Crystal & Case & Functional & Remark & Transition-state energy (relative to the free gas and the empty glass) [eV] & Activation barrier (from the molecule's lowest state beside the bond) [eV] \\
\hline
Si-rich a-SiN:H with 13 at.% H (Si$_{52}$N$_{56}$H$_{16}$ model) & reaction Si-H + H2 → Si-H + H2 of one molecule with one Si-H bond, single representative site, d(Si–H) = 1.48 Å, attacked Si coordination: 1 H + 3 N, leaving H coordination: 1 Si & rev-vdW-DF2 on r²SCAN+rVV10 geometries & barely checked against measurements; the glass is a bond-switching model; other bonds change too; probably about 0.2 eV too low, to judge by coupled cluster on molecules & 2.41 & 2.50 \\